Crystal & Case & Theory & Remark & Anharmonic wavenumber estimated from a Morse potential [1/cm] \\
\hline
OH-terminated α-cristobalite SiO$_2$(101) with 4.9 single Si-OH groups per nm² & band of the O-H stretch of hydrogen-bonded OH2 bonded to Mg (one mode per cell) at the reacting site before the step Mg-O-H* + HfCl4 → Mg-O-HfCl3* + HCl (earlier: MgCp2 binds at O-H and loses Cp as CpH, then H2O replaces the grafted group's Cp with OH, releasing CpH), in-plane cell area of 1.6 nm² & r²SCAN+rVV10 & such values missed their lab check in r2SCAN+rVV10; other bonds also changed, which the equation doesn't show; rough for a hydrogen-bonded group & 2997 \\